- Hf-Al compound Hf2Al in I4/mmm: DFT-LDA heat of formation -0.24 eV atom⁻¹
- hafnium germanide (HfGe) in Cmcm: MACE-MPA-0 (machine-learned potential) heat of formation -0.66 eV atom⁻¹
- K2Ba2GaBO6 in Cm: SCAN (remark: doubtful: it includes the strain energy of another functional's geometry) heat of formation -2.42 eV atom⁻¹
- magnesium cadmium zinc sulfide (MgCdZn2S4) in R3m: r²SCAN+D3(BJ) heat of formation -1.13 eV atom⁻¹